Simulation summary

According to transition-state theory on HSE06-D3(BJ)//r2SCAN+rVV10, the reaction PH* → P* + H* (decomposition of an adsorbed fragment; the group's H moves to a surface Si atom that is two bonds from its site) bridging the two atoms of one dimer (Si and Si) on otherwise clean 2×1 surface of fully strained Si0.5Ge0.5(001) on Si, in-plane strain −2.0% (2.36 nm² cell) (remark: r2SCAN+rVV10 missed its lab check on barriers; one random arrangement of the alloy) has a common logarithm of the reaction rate constant over the barrier (s⁻¹) at T = 400 °C of 5.6, a common logarithm of the reaction rate constant over the barrier (s⁻¹) at T = 600 °C of 7.2, a common logarithm of the reaction rate constant over the barrier (s⁻¹) at T = 800 °C of 8.3 and a common logarithm of the reaction rate constant over the barrier (s⁻¹) at T = 1000 °C of 9.0.

At the transition-state theory on HSE06-D3(BJ)//r2SCAN+rVV10 level, the etch step (*O)3Si(OH) + HF(g) + NH3(g) → (*O)2SiF(OH) + *OH + NH3(g) (HF breaking the Si-O back bond, with NH3 as the proton's relay) on OH-covered amorphous SiO2 (4.1 nm⁻²) (at a site where one Si atom starts bonded to O at 1.59, O at 1.61, O at 1.64, O at 1.65 Å, 1.45 nm² cell) (remark: r2SCAN+rVV10 missed its lab check on barriers; one patch of a glass that a learned potential made; one site of one small amorphous model; the surface is metastable, as it has a lower form) shows a log10(k/s⁻¹) from the adsorbed state at 25 °C of -3.4, a log10(k/s⁻¹) from the adsorbed state at 250 °C of 3.4 and a log10(k/s⁻¹) from the adsorbed state at 600 °C of 7.0.

At the transition-state theory on r2SCAN+rVV10 level, the reaction H* + H* → H2(g) (recombinative desorption) at two bonded surface atoms (In-H and P-H) on otherwise bare InP(110) (1.47 nm² cell) (remark: this method missed its lab check on barriers; a higher saddle may lie on the way) shows a common logarithm of the reaction rate constant over the barrier (s⁻¹) at T = 400 °C of 1.3, a common logarithm of the reaction rate constant over the barrier (s⁻¹) at T = 550 °C of 3.5 and a common logarithm of the reaction rate constant over the barrier (s⁻¹) at T = 700 °C of 5.0.

At the transition-state theory on HSE06-D3(BJ)//r2SCAN+rVV10 level, the etch step (*Si)2(*SiH)Si• + Cl2(g) → (*Si)2(*SiH)SiCl + Cl(g) (the dangling bond taking Cl from Cl2) on H-terminated Si(100)-(2×1) (one H per dimer atom) (1.18 nm² cell) (remark: this method missed its lab check on barriers; its electronic state is in doubt; semilocal DFT tends to lower or remove radicals' barriers) shows a log10(k/s⁻¹) for barrier crossing from the adsorbed state at 25 °C of 8.3, a log10(k/s⁻¹) for barrier crossing from the adsorbed state at 250 °C of 9.9 and a log10(k/s⁻¹) for barrier crossing from the adsorbed state at 600 °C of 10.8.

According to transition-state theory on r2SCAN+rVV10, the reaction O-H* + O-Zr(NEt2)3* → (O)2Zr(NEt2)2* + HNEt2 (later ligand exchange; following O-H* + Zr(NEt2)4 → O-Zr(NEt2)3* + HNEt2; the grafted Zr is bonded to two O of the surface) on monoclinic ZrO2(-111) hydroxylated to 4.5 bridging OH/nm² (1.33 nm² cell) (remark: this method missed its lab check on barriers; the products lie above the transition state) has a decadic logarithm of the unimolecular rate constant in s⁻¹ for barrier crossing at 100 °C of -0.4, a decadic logarithm of the unimolecular rate constant in s⁻¹ for barrier crossing at 200 °C of 2.4, a decadic logarithm of the unimolecular rate constant in s⁻¹ for barrier crossing at 300 °C of 4.2 and a decadic logarithm of the unimolecular rate constant in s⁻¹ for barrier crossing at 400 °C of 5.5.

According to transition-state theory on HSE06-D3(BJ)//r2SCAN+rVV10, the reaction O-H* + TiBr4 → O-TiBr3* + HBr (first ligand exchange) on α-Al2O3(0001) bearing 15.3 bridging OH per nm² (hydroxylated) (1.37 nm² cell) (remark: r2SCAN+rVV10 missed its lab check on barriers) has a log10(k/s⁻¹) from the adsorbed state at 100 °C of 1.8, a log10(k/s⁻¹) from the adsorbed state at 200 °C of 4.3, a log10(k/s⁻¹) from the adsorbed state at 300 °C of 5.9 and a log10(k/s⁻¹) from the adsorbed state at 400 °C of 7.0.

At the transition-state theory on HSE06-D3(BJ)//r2SCAN+rVV10 with a ωB97M-V cluster correction level, the etch step (*N)2(*NH)SiH + HF(g) + H2O(g) → (*N)(*NH)SiHF + *NH + H2O(g) (HF breaking the Si-N back bond (to *N), with H2O as the proton's relay) on β-Si3N4 (0001) slab, Si-H coverage 6.0 nm⁻² and NH coverage 6.0 nm⁻² (1.50 nm² cell) (remark: r2SCAN+rVV10 missed its lab check on barriers) shows a log10(k/s⁻¹) for barrier crossing from the adsorbed state at 25 °C of -3.6, a log10(k/s⁻¹) for barrier crossing from the adsorbed state at 250 °C of 3.3 and a log10(k/s⁻¹) for barrier crossing from the adsorbed state at 600 °C of 7.0.

According to transition-state theory on RPBE//r2SCAN+rVV10, the reaction CH3* → CH2* + H* (decomposition of an adsorbed fragment; the group's H moves to a surface Ge atom that is three or more bonds from its site) at the two atoms of one dimer (Ge-CH3 and Ge-H) on clean Ge(001)-(2×1) apart from the reaction site (2.56 nm² cell) (remark: r2SCAN+rVV10 missed its lab check on barriers; a lower path may exist; may be too high, as neighbouring dimers tilt alike at a saddle) has a common logarithm of the reaction rate constant over the barrier (s⁻¹) at T = 300 °C of -11.1, a common logarithm of the reaction rate constant over the barrier (s⁻¹) at T = 400 °C of -7.5 and a common logarithm of the reaction rate constant over the barrier (s⁻¹) at T = 500 °C of -4.8.

According to transition-state theory on r2SCAN+rVV10, the reaction W(CO)5* → W(CO)4* + CO* (further dissociation; following W(CO)6 → W(CO)5* + CO*; the grafted W is bonded to four Cu of the surface) on bare Cu(111) (0.88 nm² cell) (remark: not checked against measurements) has a common logarithm of the reaction rate constant over the barrier (s⁻¹) at T = 100 °C of 3.5, a common logarithm of the reaction rate constant over the barrier (s⁻¹) at T = 200 °C of 5.5, a common logarithm of the reaction rate constant over the barrier (s⁻¹) at T = 300 °C of 6.8 and a common logarithm of the reaction rate constant over the barrier (s⁻¹) at T = 400 °C of 7.7.

At the transition-state theory on RPBE//r2SCAN+rVV10 level, the reaction Cl* + H* → HCl(g) (recombinative desorption) at two bonded surface atoms (Ga-Cl and As-H) on otherwise bare GaAs(110) (1.35 nm² cell) (remark: r2SCAN+rVV10 missed its lab check on barriers) shows a common logarithm of the reaction rate constant over the barrier (s⁻¹) at T = 400 °C of 4.1, a common logarithm of the reaction rate constant over the barrier (s⁻¹) at T = 550 °C of 5.7 and a common logarithm of the reaction rate constant over the barrier (s⁻¹) at T = 700 °C of 6.9.